{"formula": "hexagonal TaWCo6", "sg": "P-6m2, #187", "xc": "DFT (PBEsol)", "density of states within about 0.2 eV of the Fermi level [states/eV per atom]": 0.950, "shear modulus (Hill average) [GPa]": 149.3, "Young's modulus (Hill average) [GPa]": 383.3, "elastic constant C11 [GPa]": 503.8, "elastic constant C12 [GPa]": 204.1, "elastic constant C13 [GPa]": 171.0}
{"formula": "trigonal MoHfC2", "sg": "P-3m1, #164", "case": "at the lattice parameters of MoVC2", "xc": "DFT (PBEsol)", "density of states within about 0.2 eV of the Fermi level [states/eV per atom]": 0.646, "mean Fermi velocity [10⁵ m/s]": 3.239}
{"formula": "tetragonal MoRuNiAl", "sg": "P4mm, #99", "case": "at the lattice parameters of TaRuNiAl", "xc": "DFT (PBE)", "density of states within about 0.2 eV of the Fermi level [states/eV per atom]": 1.231, "mean Fermi velocity [10⁵ m/s]": 2.416}
{"formula": "rhombohedral BaSi2", "sg": "R-3m, #166", "xc": "r2SCAN meta-GGA", "density of states within about 0.2 eV of the Fermi level [states/eV per atom]": 0.307, "mean Fermi velocity [10⁵ m/s]": 3.674, "Drude plasma energy (mean over directions) [eV]": 1.965, "Drude plasma energy (along c) [eV]": 2.074, "resistivity times mean free path, ρλ (mean over directions) [10⁻¹⁶ Ω m²]": 49.89, "resistivity times mean free path, ρλ (in the basal plane) [10⁻¹⁶ Ω m²]": 50.27}
{"formula": "hexagonal TaGe", "sg": "P6_3/mmc, #194", "xc": "r2SCAN meta-GGA", "density of states within about 0.2 eV of the Fermi level [states/eV per atom]": 0.832}
{"formula": "tetragonal W3Ti2", "sg": "I4/mmm, #139", "case": "at the lattice parameters of W3Mo2", "xc": "DFT (PBEsol)", "density of states within about 0.2 eV of the Fermi level [states/eV per atom]": 1.137, "Drude plasma energy (mean over directions) [eV]": 5.420, "Drude plasma energy (in the basal plane) [eV]": 5.864, "Drude plasma energy (along c) [eV]": 4.401, "resistivity times mean free path, ρλ (mean over directions) [10⁻¹⁶ Ω m²]": 7.045, "resistivity times mean free path, ρλ (in the basal plane) [10⁻¹⁶ Ω m²]": 5.893}
{"formula": "L12 Ni3Ge", "xc": "DFT (PBEsol)", "remark": "doubtful: the average over energy may be far from the value at the Fermi level itself, and can even change the other way", "density of states within about 0.2 eV of the Fermi level [states/eV per atom]": 0.591}
{"formula": "γ-MoC", "sg": "P-6m2", "case": "at 5 GPa", "xc": "DFT (PBEsol)", "density of states within about 0.2 eV of the Fermi level [states/eV per atom]": 0.207, "mean Fermi velocity [10⁵ m/s]": 5.789, "Drude plasma energy (mean over directions) [eV]": 4.351, "Drude plasma energy (in the basal plane) [eV]": 4.508, "Drude plasma energy (along c) [eV]": 4.017, "resistivity times mean free path, ρλ (mean over directions) [10⁻¹⁶ Ω m²]": 15.89}